Simulation summary

PET-OMAD-S (machine-learned potential) gives In8P7As [Fmm2] a volume of 25.7 Å³/atom.